Calculated properties

Calculations on Zn2Be2Te3Se (C2) with HLE16 yield a hole eff. mass (directional harmonic avg.) of 0.385 mₑ.